{"formula": "a-SiO2 terminated by OH at an areal density of 4.1 nm⁻²", "case": "band of the Si-O stretch of O bonded to Hf and Si (mixed with the antisymmetric Hf-O stretch of O bonded to Hf and Si; the 3rd highest in wavenumber of 3 such; one mode per cell) at the reacting site after the step O-H* + (O)2HfCl2* → (O)3HfCl* + HCl (earlier: HfCl4 binds at O-H and loses Cl as HCl, then the grafted group loses Cl as HCl to another O-H), supercell cross-section 1.5 nm²", "xc": "r2SCAN+rVV10", "remark": "such values missed their lab check in r2SCAN+rVV10; one small patch, and a learned potential made the glass; the product may have lower forms", "harmonic wavenumber [cm-1]": 928, "harmonic wavenumber with D in place of H [cm-1]": 927}
{"formula": "otherwise H-terminated Si(001)-2×1", "case": "band of the bend of GeH bonded to Ge and two Si (4 modes per cell) at the reacting site after the step Cl* + H* → HCl(g) (with one atom from each of two neighbouring top atoms that aren't dimerised (GeH-Cl and GeH-H); each site atom also has an outer H), supercell cross-section 2.4 nm²", "xc": "r2SCAN+rVV10", "remark": "the product may have lower forms", "harmonic wavenumber of the band's lowest mode [cm-1]": 540, "harmonic wavenumber of the band's highest mode [cm-1]": 575}
{"formula": "Al-doped polar orthorhombic Hf0.5Zr0.5O2 (Pca2₁) with Al on 6.25% of cation sites and charge-compensating vacancies on 1.56% of O sites", "case": "(001) thin film under +2% epitaxial strain, equal biaxial, one Hf15Zr15Al2O63 SQS supercell, single-domain, Cartesian 1 along the longest lattice vector of the polar cell, 3 along +P with fluorite as the zero of polarization", "xc": "DFT-LDA", "remark": "not checked against measurements", "piezoelectric constant e33 [C/m²]": -1.81, "piezoelectric constant e31 [C/m²]": -1.93, "piezoelectric constant e32 [C/m²]": -1.60, "piezoelectric constant e15 [C/m²]": -0.39, "piezoelectric constant e24 [C/m²]": 0.89}
{"formula": "gas-phase dissociative ionization e⁻ + ZnCl(NMe2) → Zn(NMe2) + Cl⁺ + 2 e⁻", "xc": "PBE0-D3(BJ)//ωB97X-D3(BJ)", "remark": "not checked against measurements", "thermochemical threshold energy at 0 K [eV]": 17.50}
{"formula": "B4C", "sg": "Cm", "case": "S on C's site, on the 2a site with 6 B neighbours at a mean 1.74 Å", "xc": "HSE06 hybrid DFT", "remark": "the host's gap may be too narrow", "transition level above valence band (+2/0) [eV]": 1.79, "transition level below conduction band (+2/0) [eV]": 2.01}
{"formula": "amorphous Al2O3 with 7.2 OH per nm², carrying the product of O-H* + Mo(NMe2)4 → O-Mo(NMe2)3* + HNMe2", "case": "reaction Mo(NMe2)3* + H2 → MoH(NMe2)2* + HNMe2, 1.11 nm² cell", "xc": "optB88-vdW//r2SCAN+rVV10", "remark": "not checked against measurements; one patch of a glass that a learned potential made; the path was followed in a higher electronic state; the precursor's own reaction is doubtful; the slab has a lower form", "desorption energy of the gaseous product [eV]": 1.56}
{"formula": "CuInP2S6-type monolayer of CuInP2Se6 in its polar form", "case": "the polar form is taken with its dipole pointing up, in an applied vertical field D/ε0, positive upward, atoms held fixed, steps are vacuum above minus below, without the applied field's own drop", "xc": "DFT-LDA", "remark": "not checked against measurements", "electrostatic potential step at 2 V/nm [mV]": 1423.3}
{"formula": "polar Pca2₁ orthorhombic Hf0.5Zr0.5O2", "case": "uniform switching through the tetragonal structure, (001) film, ε_biax = 0%, one quasirandom Hf16Zr16O64 cell", "xc": "r2SCAN+rVV10", "remark": "this method missed its lab check; real films switch at far lower fields", "intrinsic coercive field from the path's steepest slope (forward) [MV/cm]": 14.7, "intrinsic coercive field from the path's steepest slope (backward) [MV/cm]": 14.7}
{"formula": "Rh_4 on clean NiAl(110)", "case": "most favorable adsorption geometry found, cluster unreacted with the surface", "xc": "r2SCAN+rVV10", "remark": "this method missed its lab check; a larger cell may hold a lower, longer shape", "binding energy per atom against isolated adatoms (positive if bound) [eV]": 0.33, "energy to detach one atom as an isolated adatom [eV]": 0.40, "energy per atom relative to the bulk metal [eV]": 0.85, "binding energy per atom against free atoms (positive if bound) [eV]": 4.94, "energy to split into adsorbed clusters of 2 and 2 atoms [eV]": 0.64}
{"formula": "(Zn, Hf) co-doped layered hexagonal GaN with 12.5% Zn and 12.5% Hf on the cation sites, layers held flat", "case": "zero external stress, random alloy modelled by one Ga36Zn6Hf6N48 SQS", "xc": "HSE06 on r2SCAN+rVV10 geometries", "remark": "this method missed its lab check", "theoretical band gap (counting any defect levels) [eV]": 2.19}
{"formula": "(0001) surface of β-Si3N4 bearing 6.0 NH2 and 6.0 NH per square nanometer", "case": "band of the C-C stretch of CH bonded to two C and Hf (mixed with the bend of CH bonded to two C and Hf; the highest in wavenumber of 3 such; one mode per cell) at the reacting site after the step N-H* + Hf(MeCp)2Me(OMe) → N-Hf(MeCp)2(OMe)* + CH4, supercell cross-section 1.5 nm²", "xc": "rev-vdW-DF2", "remark": "not checked against measurements; the product may have lower forms", "infrared intensity (per cell, field normal to the surface) [km/mol]": 3.4}
{"formula": "gaseous Si(NMe2)(OH)", "case": "name: (dimethylamido)(hydroxo)silicon", "xc": "ωB97M-V without VV10//ωB97X-D3(BJ)", "dipole moment [D]": 0.54}